formula; symmetry; system; theory; remark; result
O vacancy near the amorphous-Al2O3/bixbyite-In2O3(001) interface; -; 1.9 Å from interface 2 in a-Al2O3, coordinated by 3 Al; HISS; "one site in one model; shallow levels aren't counted; a lower structure may be missing"; stable charge across the gap of bixbyite In2O3 2 e
fluorinated (111) surface of cubic bixbyite In2O3, 3.4 F atoms/nm²; -; ligand transfer F* + SiCl2(CH3)2 → Cl* + SiFCl(CH3)2, which hands Cl to a top In atom (originally bonded to 3 O and 3 F), 1.78 nm² surface cell; transition-state theory on RPBE//r²SCAN+rVV10; r2SCAN+rVV10 missed its lab check on barriers; "log10 of the rate of crossing the barrier in s⁻¹ (from the gas at 1 Torr, per free site, 150 °C) -21.0; log10 of the rate of crossing the barrier in s⁻¹ (from the gas at 1 Torr, per free site, 250 °C) -17.0; log10 of the rate of crossing the barrier in s⁻¹ (from the gas at 1 Torr, per free site, 350 °C) -14.2"
anatase TiO2 co-doped with 1 La on Ti and 1 Cl on O sites per 8 formula units; -; most stable arrangement identified, unstressed, Cm (No. 8), ideal anatase frame with a ≤ b, mechanically clamped monodomain at 0 K; PBEsol; "the same calculation in r2SCAN+rVV10 missed its lab check; the anatase cell is partly reconstructed; its symmetry isn't settled"; "mean static permittivity 27.3; static permittivity along a 35.3; static permittivity along b 23.1; static permittivity along c 23.3"
solid C8H18Br4Si2 (SMILES CC(C)(C)[Si](Br)(Br)[Si](Br)(Br)C(C)(C)C); -; molecular solid, space group: P-1, formula units per primitive cell: 1; PBE0-D4//rev-vdW-DF2; the same calculation in rev-vdW-DF2 missed its lab check on differences between like compounds; "static sublimation energy (no vibrations) 93.5 kJ/mol; sublimation enthalpy at 298 K 89.7 kJ/mol; D4 dispersion part of the static sublimation energy 106.1 kJ/mol"
Al5Mo; No. 167; -; TASK; not checked against measurements; "Fermi surface area summed over both spins 14.3 Å⁻²; mean Fermi velocity 7.26 ×10⁵ m/s; density of states at the Fermi level 0.233 states/(eV atom)"
amorphous InGaZnO4 with 6.9 OH per nm²; -; etch step *Zn + *OH + HCl(g) → *Zn-Cl + H2O(g) (HCl turning OH into H2O, with its Cl going to Zn), 1.16 nm² cell; rev-vdW-DF2//r²SCAN+rVV10; "not checked against measurements; one patch of a glass that a learned potential made; the surface is metastable, as it has a lower form"; reaction energy (from the separated reactants to the separated products, at the best site found) -0.77 eV
the gas-phase ligand exchange TaF5 + AlCl3 → TaClF4 + AlCl2F; -; -; ωB97X-D3(BJ); -; "Ta-Cl distance (new bond in the first product) 2.27 Å; Ta-Cl Mayer bond order (new bond in the first product) 1.19; Hirshfeld charge on the Ta in the first product 0.93 e; Al-F distance (new bond in the second product) 1.64 Å; Al-F Mayer bond order (new bond in the second product) 1.15; Hirshfeld charge on the Al in the second product 0.64 e"
4H-SiC; No. 186; substitutional P impurity at the C site next to a C vacancy, 4H polytype, charge +2, spin 1/2, on the quasi-cubic site of C and the quasi-cubic site of C, about C1 symmetry, nucleus: Si with 2 C at 1.87 Å, 1 P at 2.21 Å and 1 Si at 2.63 Å, 3.23 Å from the atom with the most spin; PBEsol on HSE06 geometries; the isotropic part lacks core polarization; "isotropic ²⁹Si hyperfine coupling a -161 MHz; axial ²⁹Si hyperfine coupling b (A∥ = a + 2b) -13.2 MHz"